SG4 predicts that Co4CuZr5 [P4/mmm] has a mean atomic volume of 15.7 A^3/atom.

SevenNet-l3i5 (machine-learned potential) predicts that AgInZr6 [Pm-3] has an isotropic aggregate VP of 4.144 km s⁻¹, a polycrystalline transverse sound velocity of 1.790 km s⁻¹ and an elastic-constant Debye temperature TD of 214.1 K.

hybrid DFT (HSE06) predicts that ZrNbMo4 [P-3m1] has a calculated E_gap of 0.00 eV.

DFT (LDA) predicts that ClI5In2KY [P1] has a calculated lowest direct band-gap energy E_dir of 2.676 eV.

DFT-PBEsol predicts that BeCd3Se2Te2 [C2] has a mean atomic volume of 27.5 A^3/atom.

DFT-PBEsol predicts that Zn5S3Se2 [I-4m2] has an enthalpy of formation of -0.76 eV atom⁻¹.

DFT (r2SCAN) predicts that AgCTaTi [R3m] has a mean atomic volume of 14.5 A^3/atom.

r2SCAN+rVV10 gives S3TeZr2 [P3m1] (-1% isotropic strain within the (0001) plane) a lattice parameter a of 3.707 Å, a lattice parameter c of 12.32 Å, a density of 4.600 g/cm³, an average nearest-neighbour interatomic distance of 2.614 Å, a distance from sulfur to the closest atom in its first coordination shell of 2.530 Å and a longest S–neighbour distance in the first coordination sphere of 2.577 Å.

DD-RSH-CAM gives AgBaH6Ir [F-43m] (cell parameters taken from NaBaIrH6) a calculated lowest direct band-gap energy E_dir of 5.718 eV.

r2SCAN+D3(BJ) gives 2H-CrS2 [P63/mmc] a calculated lowest direct band-gap energy E_dir of 0.975 eV.

DFT (LDA) predicts that hafnium monosilicide [Cmcm] has a N(E) within ~0.2 eV of EF of 0.246 states/eV per atom and a mean Fermi speed of 5.537 10⁵ m/s.

rSCAN gives CuPt2Si [P4/mmm] a N(E) within ~0.2 eV of EF of 0.318 states/eV per atom and a mean Fermi speed of 6.889 10⁵ m/s.

hybrid DFT (HSE06) gives PtIrGe2 [Pmc21] an enthalpy of formation of -0.59 eV atom⁻¹.

DFT-PBEsol predicts that AgBiGa2Te2 [I-4m2] (remark: without LO-TO splitting) has a highest-frequency Γ mode without LO–TO splitting of 206 cm-1.

hybrid DFT (HSE06) predicts that InTi3 [I4/mmm] (uniaxial [001] strain of +1%) has a calculated E_gap of 0.00 eV.

WC predicts that HMg2Sb [P4/nmm] has an enthalpy of formation of -0.26 eV atom⁻¹.